Simulation summary

Task: estimate the DFT (LDA) result for Hf<sub>3</sub>ZrC [#221].
Answer: polycrystalline longitudinal sound velocity 4.552 km/s, transverse sound velocity v<sub>t</sub> of the polycrystalline aggregate 2.376 km/s and elastic Debye temperature θ<sub>D</sub> 301.7 K

Q: What does DFT (LDA) give for Mo<sub>4</sub>ZnGeC<sub>2</sub> [#187]?
A: The E<sub>f</sub> is -0.13 eV per atom.

Q: What does DFT (LDA) give for Sn<sub>3</sub>S<sub>3</sub>Se<sub>2</sub>Te [#156]?
A: The DOS near E<sub>F</sub> (about ±0.2 eV) is 0.212 states/eV per atom.

Q: What does DFT (r2SCAN) give for Rb<sub>2</sub>CaThO<sub>4</sub> [#10]?
A: The E<sub>f</sub> is -2.85 eV per atom.

Task: estimate the vdW-DF3-opt2 result for InAl2NP2 [Imm2].
Answer: calculated band gap E<sub>g</sub> 0.85 eV

Q: What does PET-OMAD-S (machine-learned potential) give for InAl<sub>3</sub>As<sub>2</sub>Sb<sub>2</sub> [#160] (remark: without LO-TO splitting)?
A: The ω<sub>max</sub>(Γ) is 348 1/cm.

Q: What does MS2 give for CoBiS [#31]?
A: The calculated band gap E<sub>g</sub> is 0.00 eV.

Task: estimate the DFT (LDA) result for Sn<sub>2</sub>Se<sub>3</sub> (tin sesquiselenide) [#12].
Answer: cell volume per atom 24.5 Å³/atom

Q: What does hybrid DFT (HSE06) give for Ag2CrInO4 [C2/m] (remark: not the ground state)?
A: The maximum atom-resolved spin moment is 2.895 Bohr magnetons.

Q: What does DFT (LDA) give for ordered Ba<sub>0.8</sub>Ca<sub>0.2</sub>Te [#166]?
A: The E<sub>f</sub> is -1.76 eV per atom.

Q: What does GAM give for BaNiSn<sub>2</sub> [#166] (remark: without LO-TO splitting)?
A: The ω<sub>max</sub>(Γ) is 167 1/cm.

Task: estimate the DFT (PBEsol) result for La2W4SiGe3C2 [I4mm] (+1.6% uniaxial strain along [110], other dimensions held).
Answer: lowest zone-center optical phonon frequency (negative if imaginary) 71.80 1/cm

Task: estimate the HISS result for ilmenite-type ZnTiO3 [R-3] (-1.2% biaxial strain in the (0001) plane).
Answer: calculated band gap E<sub>g</sub> 5.54 eV
Measurements on unstrained ZnTiO3 (R-3) find a band gap of 3.1 eV.

Task: estimate the DFT (PBEsol) result for ordered Ti<sub>3</sub>In<sub>0.5</sub>Ga<sub>0.5</sub> [#187].
Answer: DOS near E<sub>F</sub> (about ±0.2 eV) 0.963 states/eV per atom, G<sub>H</sub> 51.09 GPa, Young's modulus (Voigt–Reuss–Hill average) 134.6 GPa, elastic constant C<sub>11</sub> 188.6 GPa, elastic constant C<sub>12</sub> 100.2 GPa and elastic constant C<sub>13</sub> 71.99 GPa

Task: estimate the r2SCAN+D3(BJ)-ATM result for Na<sub>2</sub>AgPO<sub>4</sub> [#121] (remark: doubtful: it includes the strain energy of another functional's geometry).
Answer: E<sub>f</sub> -1.99 eV per atom

Q: What does SevenNet-l3i5 (machine-learned potential) give for L12 trinickel aluminide (+1.2% biaxial strain parallel to (110))?
A: The cell volume per atom is 11.4 Å³/atom.

Q: What does DFT (r2SCAN) give for tetragonal BeAg2SiTe4 [I-4, #82]?
A: The a-axis length is 6.260 angstrom, the unit-cell parameter c is 11.46 angstrom, the density ρ is 5.642 g cm⁻³ and the mean nearest-neighbour distance is 2.550 angstrom.

Q: What does DFT (PBEsol) give for Ca<sub>3</sub>BBiO<sub>3</sub> [#194] (remark: without LO-TO splitting)?
A: The ω<sub>max</sub>(Γ) is 1256 1/cm.

Q: What does r2SCAN+D3(BJ) give for InGa<sub>2</sub>TeSe<sub>2</sub> [#156] (+3.6% biaxial strain parallel to (0001))?
A: The out-of-plane strain normal to (0001) is -2.681 %.

Q: What does DFT (r2SCAN) give for Na2SrSnTe4 [I-42m]?
A: The cell volume per atom is 32.7 Å³/atom.

Task: estimate the HISS result for B2 MnPd (-1% biaxial strain parallel to (110)) (remark: not the ground state).
Answer: DOS near E<sub>F</sub> (about ±0.2 eV) 0.313 states/eV per atom, spin polarization around the Fermi energy -13.78 %, maximum atom-resolved spin moment 4.547 Bohr magnetons, strain energy per atom 0.007 meV/atom and mean in-plane stress (negative in compression) -1.623 GPa
Experimentally, unstrained MnPd (P4/mmm) has an ordered moment of 4.4 μB (for Mn, neutron diffraction).

Task: estimate the DFT (LDA) result for TiGaSi [Cmcm].
Answer: cell volume per atom 14.3 Å³/atom

Q: What does MACE-MPA-0 (machine-learned potential) give for AgZnBiO<sub>4</sub> [#82] (remark: doubtful: it relaxed to a cell whose proportions differ from the given one's by over 8%)?
A: The cell volume per atom is 17.6 Å³/atom.

Task: estimate the DFT (PBEsol) result for AlNi<sub>3</sub>Pt<sub>4</sub> [#139].
Answer: ν<sub>VRH</sub> 0.318, polycrystalline longitudinal sound velocity 4.897 km/s, transverse sound velocity v<sub>t</sub> of the polycrystalline aggregate 2.528 km/s and elastic Debye temperature θ<sub>D</sub> 357.6 K